{"formula": "Y7Cu2Te2", "sg": "No. 44", "xc": "r2SCAN+rVV10", "ΔH_f [eV/atom]": -0.68}
{"formula": "tetragonal SrSnO3", "sg": "No. 140", "xc": "r2SCANh", "ΔH_f [eV/atom]": -2.47}
{"formula": "Ba3Al5", "sg": "No. 194", "xc": "r2SCAN meta-GGA", "ΔH_f [eV/atom]": -0.29}
{"formula": "zircon-type LuCrO4", "xc": "r2SCAN+U", "ΔH_f [eV/atom]": -2.75}
{"formula": "Sc4Pt3Al16", "sg": "No. 123", "xc": "r2SCAN meta-GGA", "ΔH_f [eV/atom]": -0.66}
{"formula": "Y5AsS4", "sg": "Immm", "xc": "r2SCAN meta-GGA", "ΔH_f [eV/atom]": -2.19}
{"formula": "Ni2GaS3", "sg": "Cc", "xc": "DFT (PBEsol)", "ΔH_f [eV/atom]": -0.50}
{"formula": "AgHg2AlTe4", "sg": "No. 121", "xc": "r2SCAN meta-GGA", "ΔH_f [eV/atom]": -0.32}
{"formula": "Hf(SO4)2", "sg": "Pnma", "xc": "r2SCAN meta-GGA", "ΔH_f [eV/atom]": -2.06}
{"formula": "FeIr2", "sg": "No. 71", "xc": "r2SCAN meta-GGA", "ΔH_f [eV/atom]": -0.05}
{"formula": "ZrTi2PdO", "sg": "No. 63", "xc": "r2SCAN meta-GGA", "ΔH_f [eV/atom]": -1.41}
{"formula": "α-berlinite (AlPO4)", "observed": "formation enthalpy = -1734 kJ/mol (hexagonal, 298.15 K)", "xc": "HSE06 hybrid DFT", "ΔH_f [eV/atom]": -2.78}